First-principles data

Q: What does GGA-PBEsol give for the band of the symmetric Si-H stretch of SiH3 bonded to Si (one mode per cell) at the reacting site after the step Si2H6(g) → SiH3* + SiH3* (at the two atoms of one dimer (bare Si and bare C)) on otherwise H-covered Si(001)-2×1 (2.4 nm² cell) (remark: the product may have lower forms)?
A: The harmonic wavenumber is 2121 cm-1.

Task: estimate the r2SCAN+rVV10//rev-vdW-DF2 result for TiCl4 on Si/Ti-terminated Ti5Si3(0001) (remark: the same calculation in rev-vdW-DF2 missed its lab check; run without spin, with rev-vdW-DF2's change with spin added; the program warned about an electronic state).
Answer: adsorption energy (negative if bound) -2.92 eV and formation energy (against Ti(s), HCl(g) and H2(g)) -7.97 eV

Q: What does r2SCAN+rVV10//rev-vdW-DF2 give for C2H5 adsorbed on (110)-oriented Mo precovered with ethylbenzene at 1.7 × 10¹⁴ molecules/cm² (1.75 nm² cell, PhEt: ethylbenzene) (remark: the same calculation in rev-vdW-DF2 missed its lab check on clean surfaces; the search may have missed a lower arrangement of the layer; the clean surface's cell may differ in width)?
A: The change in adsorption energy from the clean surface (positive if weaker) is 0.21 eV.

Task: estimate the r2SCAN+rVV10 result for the band of the Si-O stretch of O bonded to Si and Sn (mixed with the Sn-O stretch of O bonded to Si and Sn; one mode per cell) at the reacting site after the step O-SiMe3* + Sn(NMe2)4 → O-Sn(NMe2)3* + SiMe3(NMe2) (earlier: SiMe3(NMe2) binds at O-H and loses NMe2 as HNMe2) on hydroxylated (101) face of α-cristobalite SiO2 with 4.9 OH nm⁻² present as single silanols (supercell cross-section 1.6 nm²) (remark: not checked against measurements; the product may have lower forms).
Answer: infrared intensity (per cell, field normal to the surface) 230 km/mol

Q: What does HSE06 on r2SCAN geometries give for an O atom (bonded to 3 Ga; 2.84 Å from the defect) at an O vacancy (charge +2; the missing O was bonded to 2 Ga and 1 Zn; nearest metals Ga at 2.1 Å, Ga at 2.5 Å, Zn at 2.6 Å, Ga at 2.9 Å and Ga at 3.3 Å) in a-Ga-Zn-O (cation ratio Ga:Zn = 5:1) (remark: such values missed their lab check; a learned potential made the glass; includes a lasting rearrangement of the glass)?
A: The quadrupole coupling C_Q of ¹⁷O is 6.62 MHz.

Task: estimate the PBEsol ΔSCF on r2SCAN+rVV10 geometries result for a surface Hf atom (bonded to 6 O, and to N of the adsorbate; 1.1 Å below the adsorbate-free surface's top heavy atom; one of 2 alike) beside the adsorbed product of the step O-H* + Ta(NMe2)5 → O-Ta(NMe2)4* + HNMe2 on hydroxylated m-HfO2(001) slab with 7.6 bridge-bonded OH per nm² of surface (adsorbed at a surface density of 0.95 × 10¹⁴ per cm²) (remark: its lab check passed, but had no case like this; the product may have lower forms; less sure for a transition metal in a compound).
Answer: core-level Hf 4f7/2 binding-energy shift (relative to the substrate's own line) -0.22 eV

Q: What does LAK on r2SCAN geometries give for an In atom (bonded to 6 O; 2.98 Å from the defect) at interstitial H (charge -1; as a hydroxyl; nearest metals Ga at 2.5 Å, Zn at 2.5 Å, In at 3.0 Å, In at 3.0 Å and Ga at 3.0 Å) in amorphous 1:3:6 indium-gallium-zinc oxide (remark: such values missed their lab check, which had only other elements; a learned potential made the glass; it may ionize in a larger cell; metals trap two of the electrons, and in HSE06 such forms are almost never as stable as charge +1)?
A: The quadrupole coupling C_Q of ¹¹⁵In is 153 MHz.

Q: What does LAK on r2SCAN geometries give for an O atom (bonded to 2 In and 1 Ga; 3.35 Å from the defect) at an O vacancy with one H 2.0 Å away (charge -1; as H on metal; the missing O was bonded to 1 In and 2 Ga; the metals nearest to the vacant site are Ga at 1.5 Å, In at 1.6 Å, Ga at 2.3 Å, Ga at 3.3 Å and Zn at 3.6 Å) in amorphous 1:4:1 indium-gallium-zinc oxide (remark: such values missed their lab check; a learned potential made the glass; metals trap two of the electrons, and in HSE06 such forms are almost never as stable as charge +1)?
A: The quadrupole coupling C_Q of ¹⁷O is 5.32 MHz.